r2SCAN ΔSCF on r2SCAN+rVV10 geometries predicts that a surface Zn atom (bonded to 3 O, and to N of the adsorbate; 1.0 Å below the adsorbate-free surface's top heavy atom) beside the adsorbed product of the step Hf(NMe2)3* → Hf(NMe2)2* + NMe2* (earlier: Hf(NMe2)4 dissociates at its bond to NMe2) on clean amorphous InGaZnO4 surface (coverage 0.86 per nm²) (remark: its lab check passed, but had no case like this; one small patch, and a learned potential made the glass; its calibration, in a metal, may not carry over; the product may have lower forms) has a BE(Zn 2p3/2) relative to E_vac of the surface prior to adsorption (single-line experimental calibration) of 1027.49 eV.